First-principles data

Task: estimate the r2SCAN result for SrPtSi$_2$ [No. 63].
Answer: ⟨V$_{Bader}$⟩(Sr) 17.6 Å³, ⟨V$_{Bader}$⟩(Pt) 25.8 Å³ and ⟨V$_{Bader}$⟩(Si) 18.3 Å³